amorphous Ta2O5 surface bearing 4.7 OH groups per nm², reaction O-H* + O-Ti(OiPr)3* → (O)2Ti(OiPr)2* + iPrOH (later ligand exchange; following O-H* + Ti(OiPr)4 → O-Ti(OiPr)3* + iPrOH; the grafted Ti is bonded to two O and one OH of the surface), lateral cell area of 1.27 nm² | r2SCAN+rVV10 (remark: this method missed its lab check on barriers; one patch of a glass that a learned potential made; the path ends above the lowest product, and the step's own rise may be far lower) | overall kinetic barrier for reaction and desorption (largest cumulative climb between any state and a later one): 1.90 eV
α-cristobalite SiO2(101) surface with a single-silanol density of 4.9 nm⁻², reaction O-Sb(OEt)2* + Sb(SiMe3)3 → O-Sb(OEt)(Sb(SiMe3)2)* + SiMe3(OEt) (ligand swap with a co-reactant; following O-H* + Sb(OEt)3 → O-Sb(OEt)2* + EtOH; the grafted Sb is bonded to one O of the surface), lateral cell area of 1.63 nm² | r2SCAN+rVV10 (remark: not checked against measurements; includes a rearrangement after desorption) | overall kinetic barrier for reaction and desorption (largest cumulative climb between any state and a later one): 1.25 eV
RuAl(110) with 9.0 F per nm² on the terrace, etch step *RuF4 + *F → RuF5(g) (the Ru is an adatom, and takes F from the terrace), A = 1.00 nm² per surface cell | rev-vdW-DF2//r2SCAN+rVV10 (remark: not checked against measurements; includes a rearrangement of the surface; its electronic state is in doubt; other bonds change too; r2SCAN+rVV10's magnetism here may be an artefact; the open-shell product is less sure) | overall barrier height with desorption, max(Ej − Ei) for state j after state i: 6.15 eV
near-surface diffusion of atomic O into the Ti(0001) slab, 1.9 O/nm², most stable surface site → most stable subsurface site within the top 2.15 Å | r2SCAN+rVV10 on rescaled rev-vdW-DF2 geometries (remark: the same calculation in rev-vdW-DF2 missed its lab check; magnetic, but relaxed without spin) | overall activation barrier Ea (not ZPE-corrected): 1.73 eV
bare rutile GeO2(110), etch step *Ge + *OH + HBr(g) → *Ge-Br + H2O(g) (HBr turning OH into H2O; once the site has reacted with 1 HBr), 1.07 nm² cell | rev-vdW-DF2//r2SCAN+rVV10 (remark: not checked against measurements; a better way to the gas may need less; sensitive to the slab's thickness) | overall barrier height (greatest energy of any state above any preceding one, desorption steps included): 2.00 eV
H/Si(100)-(2×1) with H-Si-Si-H dimers, etch step (*Si)2(*SiH)Si• + FNO(g) → (*Si)2(*SiH)SiF + NO(g) (the dangling bond taking F from FNO), 1.18 nm² slab model | r2SCAN+rVV10 (remark: this method missed its lab check on barriers; no saddle was found; other bonds change too; semilocal DFT tends to lower or remove radicals' barriers) | overall barrier height (greatest energy of any state above any preceding one, desorption steps included): 1.65 eV
F-covered monoclinic ZrO2(-111), 18.0 F atoms/nm², ligand transfer F* + BBr3 → Br* + BFBr2, which hands Br to a top Zr atom (originally bonded to 5 F and 3 O), A = 1.33 nm² per surface cell | rev-vdW-DF2//r2SCAN+rVV10 (remark: r2SCAN+rVV10 missed its lab check on barriers; a higher saddle may lie on the way; includes a rearrangement after desorption; the starting site has a lower form; the surface is metastable, as it has a lower form) | overall barrier height with desorption, max(Ej − Ei) for state j after state i: 0.51 eV
near-surface diffusion of atomic Si into the Rh(110) slab, 1.6 Si atoms/nm², from the most stable surface site to the most stable site 2.15–4.3 Å below the surface | BEEF-vdW on rescaled rev-vdW-DF2 geometries (remark: not checked against measurements; a whole plane shifted sideways, so it may depend on the slab's size; the saddle leads to a state with a displaced host atom) | overall activation barrier Ea (not ZPE-corrected): 3.50 eV
fluorinated α-Al2O3(0001) with 15.3 F/nm², ligand transfer F* + Si(CH3)3(OCH3) → OCH3* + SiF(CH3)3, which hands OCH3 to a top Al atom (originally bonded to 3 O and 3 F), A = 1.37 nm² per surface cell | ωB97M-V//r2SCAN+rVV10 (remark: r2SCAN+rVV10 missed its lab check on barriers; a surface atom is also pulled from its site; the product has a lower form) | overall barrier height with desorption, max(Ej − Ei) for state j after state i: 2.89 eV
near-surface diffusion of atomic H into the W(100) slab, 1.2 H atoms/nm², from the lowest-energy site within 2.15 Å below the surface to the lowest-energy site at a depth of 2.15–4.3 Å | BEEF-vdW on rescaled rev-vdW-DF2 geometries (remark: the same calculation in rev-vdW-DF2 missed its lab check) | overall activation barrier Ea (not ZPE-corrected): 0.43 eV
GaN(0001) with Cl at three quarters of a monolayer relative to the top Ga layer, ligand transfer Cl* + HCOOH → HCOO* + HCl, which hands HCOO to a top Ga atom (originally bonded to 3 N and 2 Cl), A = 1.05 nm² per surface cell | ωB97M-V//r2SCAN+rVV10 (remark: r2SCAN+rVV10 missed its lab check on barriers; a higher saddle may lie on the way; includes a rearrangement after desorption; the polar slab has an unscreened field) | overall barrier height with desorption, max(Ej − Ei) for state j after state i: 1.44 eV
inward diffusion of F at the Al-terminated θ-CuAl2(001) surface, the most weakly bound atom of an adsorbed layer of 9.6 F atoms/nm² (7 per cell), with the others left on the surface, from its most stable site on the surface to that up to 2.15 Å deep | rev-vdW-DF2 (remark: not checked against measurements; the layer reconstructs the surface, and other reconstructions may be lower; a whole plane shifted sideways, so it may depend on the slab's size; the saddle leads to a state with a displaced host atom) | overall activation barrier Ea (not ZPE-corrected): 1.40 eV | change in the energy barrier on including zero-point energy: -0.02 eV